Calculated properties

DFT (r2SCAN) gives ScGa$_{3}$S$_{6}$ (scandium gallium sulfide) (P$\bar{3}$1c) a density of 2.55 g/cm³, an energy above competing phases of 40 meV/atom and a cohesive energy of 4.15 eV/atom.
Meep, on r²SCAN gives Mn$_{2}$GeSi (P2$_{1}$) (gap: HSE06) a mask's difference in best focus between two pitches of 5.2 nm and a contrast of the mask's dense lines of 94.0 %.
r²SCAN, with independent particles gives Hf3Bi (I-4) a film's extinction coefficient k at 193 nm of 2.36, a film's refractive index n at 193 nm of 1.86 and a thickness for an optical density of 3 at 193 nm of 45 nm.
DFT (r2SCAN) gives the (105) surface plane of Sc$_{3}$GeSe$_{2}$ (Immm) a work function of 3.28 eV.